Calculated properties

According to rev-vdW-DF2, AlH(CH3) adsorbed on Al/Ni-terminated NiAl(110) precovered with 1.2 iPr-dad per nm² (1.64 nm² cell, iPr-dad: 1,4-diisopropyl-1,4-diazabutadiene) has a minimum adsorbate–surface Al–Ni distance of 2.39 Å, a d_min(Al_ads-Al_surf) of 2.78 Å, a minimum adsorbate–surface H–Ni distance of 1.55 Å, an Al–C bond length in the adsorbate of 1.98 Å, a C–H bond length in the adsorbate of 1.10 Å and an Al–H bond length in the adsorbate of 1.87 Å.